With r2SCAN meta-GGA, we obtain for Au8Sn2Bi in C2/m an ε_1 at 633 nm of -20 and an imaginary part of the relative permittivity at 633 nm of 20.

With r²SCAN+rVV10, we obtain for SbSe in No. 164 an occupation n_5s per Sb atom of 1.9, an occupied Sb 5s band center relative to the Fermi level of -8.97 eV, an occupation n_5p per Sb atom of 2.7, an occupation n_4p per Se atom of 4.4 and an occupied Se 4p band center relative to the Fermi level of -3.43 eV.

Calculations on C15H13NO in No. 9 with r²SCAN+rVV10 yield a shear modulus G of 5.9 GPa, a Young's modulus of 15.3 GPa, a Poisson's ratio of 0.30, a mass per unit volume of 1.38 g/cm³, a modulus of hydrostatic compression of 11.9 GPa and a universal anisotropic index of 3.3.

With r²SCAN+rVV10, we obtain for CsNpTe2 in No. 194 an occupation n_5p per Cs atom of 6.0, an occupied Cs 5p band center relative to the valence band maximum of -9.39 eV, an occupation n_6d per Np atom of 1.9, an occupation n_5f per Np atom of 4.2, an occupied Np 5f band center relative to the valence band maximum of -0.86 eV and an occupation n_5s per Te atom of 1.7.

With r2SCAN meta-GGA, we obtain for Au4CaYZn2 in No. 123 a free-carrier plasma frequency of 6.15 eV, a root-mean-square Fermi velocity of 8.42 ×10⁵ m/s, a product of electrical resistivity ρ and carrier mean free path λ of 11.6 ×10⁻¹⁶ Ω m², a ħω_p,min of 6.10 eV, a largest intraband plasma frequency of 6.24 eV and a ρλ along the most favorable axis of 11.3 ×10⁻¹⁶ Ω m².

Calculations on Sc8Te3 in C2/m with r2SCAN meta-GGA yield a magnetic moment per atom of 0.02 μB per atom.

Calculations on GeSi in No. 12 with r2SCAN meta-GGA yield an average QTAIM charge of Ge of -0.25 e and an average QTAIM charge of Si of 0.25 e.

Calculations on Sr2PtGa2 in C2/m with r2SCAN meta-GGA yield a width of the energy range where the principal components of Re ε differ in sign of 0.00 eV and an interband ε_2 averaged over 800–2500 nm of 33.